{"formula": "silver aluminium oxide (AgAlO2)", "sg": "I-42d, #122", "xc": "DFT-PBEsol", "calculated smallest valence-to-conduction band gap at the same k-point [eV]": 0.778}
{"formula": "ordered TiI2.5Br0.5", "sg": "Amm2, #38", "case": "biaxially strained by +2% in the (001) plane", "xc": "HSE06+D3", "calculated smallest valence-to-conduction band gap at the same k-point [eV]": 1.584, "ΔE vs. the undeformed cell [meV atom⁻¹]": 2.480, "average in-plane stress (tensile positive) [GPa]": 0.674}
{"formula": "ordered Zn0.5Cd0.5Te", "sg": "P-4m2, #115", "case": "+1.5% [110] uniaxial strain", "xc": "RS-DDH", "calculated smallest valence-to-conduction band gap at the same k-point [eV]": 1.529}
{"formula": "Cd7STe6", "sg": "R3m, #160", "case": "biaxially strained by -0.5% in the (0001) plane", "xc": "DFT-HSE06", "calculated smallest valence-to-conduction band gap at the same k-point [eV]": 1.201, "ΔE vs. the undeformed cell [meV atom⁻¹]": 0.539, "average in-plane stress (tensile positive) [GPa]": -0.382}